{"formula": "FeNi3B2", "sg": "#5", "case": "neutral Fe-on-Ni antisite (Fe(Ni)) (next to 4 B, 1 Fe and 10 Ni), 36 atoms per supercell, pure elements as reference", "xc": "HSE06", "remark": "doubtful: it includes the strain energy of another functional's geometry", "formation energy [eV]": 0.34}
{"formula": "V2Mo2Ge3Si5", "sg": "Amm2", "case": "Ti substituting for V (next to 3 Ge and 7 Si), 1 in 6", "xc": "r2SCAN+rVV10", "substitution energy [eV]": -0.10}
{"formula": "Ni3InAl2", "case": "thin (110)-oriented layer, ~8 Å thick, indexed on the ordered crystal's axes", "xc": "HSE06", "calculated band gap [eV]": 0.00}
{"formula": "In5Ga3Te8", "sg": "#139", "case": "neutral In-on-Te antisite (In(Te)) (next to 1 Ga and 5 In), 32-atom supercell", "xc": "r2SCAN", "density of states within about 0.4 eV of the Fermi level [states/eV per atom]": 0.383}
{"formula": "WMo2S5Te", "sg": "P3m1", "case": "neutral W-on-Te antisite, 36-atom cell", "xc": "LDA", "remark": "doubtful: the moment doesn't fit the electron count, so bands are partly filled on this k-mesh", "net spin moment of the cell [μB]": 0.778, "largest spin moment on one atom [μB]": 0.272}
{"formula": "Pd3AgCu4In4", "sg": "P3m1", "xc": "PBEsol", "density of states within about 0.4 eV of the Fermi level [states/eV per atom]": 0.332}
{"formula": "(010) Lu2Pt surface", "sg": "#62", "case": "thickness t = 9.2 Å", "xc": "rMS-RPBEl", "work function [eV]": 3.08}
{"formula": "CaGeN", "sg": "#129", "case": "neutral Ca-site vacancy (V(Ca)), 24-atom supercell", "xc": "PBEsol", "density of states within about 0.4 eV of the Fermi level [states/eV per atom]": 0.181}
{"formula": "Zr2MoN3", "sg": "C2/m", "xc": "r2SCAN", "volume [Å³ per atom]": 11.3}
{"formula": "Sn2BO3Cl", "sg": "#150", "xc": "DD-r2SCANH", "calculated band gap [eV]": 4.39}
{"formula": "ScHfZr2", "sg": "Pnma", "xc": "PET-OMAD-S (machine-learned potential)", "shear modulus (Hill average) [GPa]": 37.85, "Young's modulus (Hill average) [GPa]": 98.35, "Poisson's ratio (Hill average)": 0.299, "longitudinal speed of sound in a polycrystal [km/s]": 4.186, "transverse speed of sound in a polycrystal [km/s]": 2.240, "elastic Debye temperature [K]": 264.5}
{"formula": "(010) Ti2WMoC4 surface", "sg": "#12", "case": "thickness t = 4.6 Å", "xc": "PBEsol", "work function [eV]": 4.30}
{"formula": "La3IrPd2Sn3", "sg": "P-62m", "case": "neutral Sn interstitial, 27-atom cell", "xc": "r2SCAN", "density of states within about 0.4 eV of the Fermi level [states/eV per atom]": 0.328}
{"formula": "SrBiCuS2Te", "sg": "Cmcm", "xc": "PBEsol", "hole mass (harmonic mean over directions) [m_e]": 0.749}
{"formula": "Sr6CuAg5Zn6", "sg": "P-62m", "xc": "r2SCAN", "formation energy [eV per atom]": -0.17}
{"formula": "(11-20) Pb3Sn2S2Se3 surface", "sg": "#160", "case": "thickness t = 8.4 Å", "xc": "HSE06", "remark": "doubtful: the cells may differ in a second way, such as a distortion that only some of them made, so their differences needn't come from the stated change", "calculated smallest direct gap [eV]": 1.597}